Computed values

- TiSi2O6 (C2, No. 5), +1% (100) biaxial strain, out-of-plane dimension fixed: GGA-PBE theoretical smallest valence-to-conduction band gap at the same k-point 4.342 eV
- WTe2 (tungsten telluride), 2D sheet, biaxially strained in plane by +1%: HSE06@PBE conduction band minimum below the vacuum level 3.29 eV
- InSc2BN4 (P2/m, No. 10): r²SCAN conduction-band effective mass 0.33 m_e
- WNbCo6 (P4/mmm), +3.6% biaxial strain in the (001) plane: revTPSS density of electronic states g(E) within roughly 0.2 eV on either side of the Fermi level 0.989 states/eV per atom
- zirconium tantalum titanium selenide (Zr2TaTiSe8), 2D sheet: GGA-PBEsol (remark: doubtful) density of electronic states g(E) within roughly 0.2 eV on either side of the Fermi level 0.355 states/eV per atom
- ZrTiO4 (zirconium titanate) (I-4m2, No. 119), +0.5% [110] uniaxial strain: rigid-ion Morse (force field) average volume per atom 12.9 Å³/atom
- lead titanium tin oxide (Pb2TiSnO6) (Fm-3m, No. 225), +2% [110] uniaxial strain, lateral dimensions fixed: GGA-PBEsol average nearest-neighbor distance 2.117 Å, minimum first-shell distance around O 1.947 Å, first-shell O bond distance (max.) 2.068 Å
- calcium manganese nitride (Ca2Mn2N) (P4/mmm, No. 123), +1% (001) biaxial strain, out-of-plane dimension fixed: r²SCAN+rVV10 total magnetic moment per atom 0.00 μB/atom
- Sn2S3Se (P3m1, No. 156): rev-vdW-DF2 formation enthalpy -0.20 eV per atom
- gold arsenide (AuAs3) (P4/mmm, No. 123): GGA-PBEsol crystallographic density D_x 8.941 g/cm^3, average nearest-neighbor distance 2.630 Å, a-axis lattice constant 2.712 Å, c-axis length 10.65 Å, average distance from the As site to its first coordination shell 2.687 Å
- Zr3Ge3N8 (R3), +1% biaxial strain in the (0001) plane: GLLB-SC conduction-band effective mass 0.79 m_e
- Fe-Ni-Hg compound Fe3Ni4Hg (Pmmm, No. 47), +1.6% (001) biaxial strain: GGA-PBE a-axis lattice constant 3.706 Å, cell length b 3.783 Å, c-axis length 7.189 Å, crystallographic density D_x 9.932 g/cm^3, average nearest-neighbor distance 2.515 Å, minimum first-shell distance around Fe 2.455 Å